Simulation summary

HSE06 run on Al3LaGe2 (#194), Si atom occupying an Al lattice site (Si_Al) (7-fold site), sublattice concentration 1/18 finished: substitutional energy = 0.5 eV
HSE06 run on Ge3Si3N8 (Cc), neutral Si vacancy (site 1 of 3), 28-atom cell, from the pure elements (remark: doubtful: it includes the strain energy of another functional's geometry) finished: E_form = 12.5 eV
SCAN+rVV10 run on CoMoNbTi(010) surface (#44), thickness t = 8.5 Å finished: calculated VBM–CBM gap = 0.0 eV
PET-OMat-S (machine-learned potential) run on Hf3ZrRh2 (P4/mmm), neutral Hf vacancy (13-fold site), 24-atom cell, from the pure elements finished: E_form = 2.2 eV
MACE-MPA-0 (machine-learned potential) run on Lu4Sr3O9 (#146) finished: volume = 15 Å³/atom
HISS run on InCr2Cl6(11-20) surface (#162), thickness t = 12.4 Å finished: calculated VBM–CBM gap = 1.9 eV
SOGGA run on NpOSe(100) surface (#129), thickness t = 7.6 Å (remark: doubtful) finished: electronic density of states near the Fermi level (within about 0.2 eV) = 2.038 states/eV per atom, spin polarization P close to the Fermi level = 100 %
MS-B86bl run on Cr2O3, (010) film, thickness ≈ 8 Å (remark: not the ground state) finished: maximum site-projected spin moment = 2.908 μ_B